Simulation summary

(1 1 0) Heusler Ni2MnGe surface [Fm-3m], slab thickness = 6.1 Å / DFT (PBEsol) / surface energy per unit area: 1.6 J/m²
rhombohedral In2O3, N substituting for O, N doping level: 8.33% / r2SCAN meta-GGA / unit-cell edge length a: 5.546 Å / cell length c: 14.62 Å / mean dopant–neighbour distance over the 4 closest atoms: 2.243 Å / change in cell volume per atom: 1.006 %
ZnCl2 [R-3m], sheet, 4 layers / rev-vdW-DF2 / avg. NN distance rNN: 2.473 Å / out-of-plane distance between the outermost atoms: 20.23 Å / mean interlayer distance: 5.826 Å
BiInSe3 [C2/m] / HSE06@PBE / theoretical Eg (direct): 0.754 eV
monoclinic ordered Mg0.5Cd0.25Zn0.25O [Pm], neutral Mg-on-Zn antisite defect, vs. pure elements, 32 atoms/cell / DFT (PBE) / formation energy: -2.4 eV
ordered Sn0.5Ge0.5Te, isolated sheet / HSE06 hybrid DFT / theoretical band gap: 1.1 eV
(0 1 0) orthorhombic Ta2O5 surface [Cmmm], slab thickness = 19.7 Å / DFT (PBEsol) / electron affinity: 4.9 eV; vs experiment: Ta2O5 (phase not stated): electron affinity 3.3 eV
(1 0 0) orthorhombic AlGa2NP2 surface [Imm2], slab thickness = 5.4 Å / PW91 / theoretical Eg (direct): 0.360 eV
Hg2CdTe3, (010)-oriented film, approx. thickness: 14 Å, orientation: {110} (parent cubic basis), substitution: Se for outermost Te / HSE06 hybrid DFT / theoretical band gap: 1.0 eV
CuPt-ordered GaAlAs2 [R3m], (11-20) surface, 6.1 Å film / HSE06@PBE / electron affinity: 4.6 eV
monoclinic W3NbS5Se3 [Cm], isolated sheet, 2 monolayers / r2SCAN meta-GGA / D(E) averaged from about 0.2 eV below to about 0.2 eV above EF: 0.352 states/eV per atom
tetragonal CuSnO2 [P4mm], isolated sheet, 2 monolayers / r2SCAN+D3(BJ) / energy of cleavage: 0.3 J/m²